DFT results

Q: What does RPBE//r2SCAN+rVV10 give for a neutral Sn atom on Si's site in Si(001)-(2×1):H at +1.5% in-plane strain (2.44 nm² cell) (remark: r2SCAN+rVV10 missed its lab check)?
A: The segregation energy from the ninth atomic layer to the sixth atomic layer (negative if favourable) is 0.00 eV.

Q: What does HSE06-D3(BJ)//r2SCAN+rVV10 give for a neutral Sb atom on Si's site in Cl/Si(001)-(2×1) (2.36 nm² cell) (remark: r2SCAN+rVV10 missed its lab check; its electronic state is in doubt)?
A: The E_seg(9→6), negative = favourable is 0.00 eV and the segregation energy from the ninth atomic layer to the top atomic layer, with that site's Cl gone to the gas as ½ Cl2 (negative if favourable) is 0.45 eV.